{"compound": "OH-terminated α-cristobalite SiO₂(101) bearing 4.9 single Si–OH groups per square nanometer", "system": "C atom (in C2H7HfO2; bonded to 3 H and O; one of 2 alike) of the adsorbed product of the step O-Hf(OMe)3* → O-HfH(OMe)2* + H2C=O (earlier: Hf(OMe)4 monomer binds at O-H and loses OMe as MeOH), coverage 0.61 per nm²", "method": "r²SCAN+rVV10", "remark": "the product may have lower forms", "bonded C–H distance [Å]": 1.09, "bonded C–O distance [Å]": 1.43, "height along the surface normal, measured from the adsorbate-free slab's topmost heavy atom [Å]": 2.2}
{"compound": "bare amorphous InGaZnO4", "system": "C atom (bonded to H and 2 O) of intact adsorbed HCOOH, coverage 0.86 per nm²", "method": "r²SCAN+rVV10", "remark": "one small patch, and a learned potential made the glass; at best metastable, as a reacted form is lower", "bonded C–H distance [Å]": 1.09, "shortest C–O bond length [Å]": 1.24, "longest C–O bond length [Å]": 1.28, "height along the surface normal, measured from the adsorbate-free slab's topmost heavy atom [Å]": 1.0}